Simulation summary

Formula, Symmetry, Case, Theory, Result
Ag2ScInS4, "I-4, #82", -, PBEsol, formation energy per atom -0.8 eV atom⁻¹
Y6Pb3O2, "I4/mmm, #139", -, PBEsol, formation energy per atom -1.5 eV atom⁻¹
Ca2PdAu, "Amm2, #38", -, r2SCAN, formation energy per atom -0.8 eV atom⁻¹
anti-ThCr2Si2-type La2BiO2, -, (001) in-plane biaxial strain of -0.8%, SevenNet-l3i5 (machine-learned potential), total energy per atom referenced to zero strain 1.014 meV atom⁻¹; mean in-plane normal stress in the tension-positive convention -0.843 GPa
Pd2NiIn4, "R-3m, #166", -, optB86b-vdW, DOS within ~0.2 eV of E_F 0.508 states/eV per atom
SnSi5C6, "P3m1, #156", -, LDA, computed direct band gap 2.453 eV
ordered KIn0.5Ga0.5H2, "Amm2, #38", -, LDA, highest phonon frequency at q = 0 for the cell used in the calculation 1607 cm⁻¹; alloy formation enthalpy from the Cmcm parent compounds KGaH2 and KInH2 5.400 meV atom⁻¹
BiSbV2O8, "P2, #3", (100) in-plane biaxial strain of +4.5%, r2SCAN, volume per atom 18 Å^3/atom
CdHOBr, P63mc, -, SevenNet-0+D3(BJ) (machine-learned potential), volume per atom 16 Å^3/atom
Ag2CuSbS4, I-42m, -, r2SCAN, formation energy per atom -0.2 eV atom⁻¹
CdAlNO, Pmc21, on the lattice of ZnAlNO, r2SCAN+D3(BJ)-ATM, low-frequency dielectric constant 8
ordered NaLiZnSe0.5S1.5, "Cm, #8", -, r2SCAN, bulk modulus K 42 GPa